Calculated properties

The recoil ejection of HfF3 from the surface of reconstructed clean monoclinic HfO₂(001) in which each replaced O then gave way to 2 F, at 2.8 per nm² (30.52 eV recoil along the outward surface normal applied to HfF₃ as a unit, bridging ligands included, 4 Hf-O and 3 F-Hf surface bonds, Hf 1.60 Å beneath the topmost atom, 1.06 nm² supercell, T = 0 K, single MD trajectory) was studied in r2SCAN molecular dynamics, where its atomic-sphere magnetic moment of the HfF₃ group at t = 10.26 fs equals 0.00 μ_B, its atomic-sphere magnetic moment of the HfF₃ group at t = 21.46 fs equals 0.00 μ_B, its atomic-sphere magnetic moment of the HfF₃ group at t = 33.05 fs equals 0.00 μ_B, its atomic-sphere magnetic moment of the HfF₃ group at t = 47.65 fs equals 0.00 μ_B, its atomic-sphere magnetic moment of the HfF₃ group at t = 61.62 fs equals 0.00 μ_B and its atomic-sphere magnetic moment of the HfF₃ group at t = 76.5 fs equals 0.00 μ_B.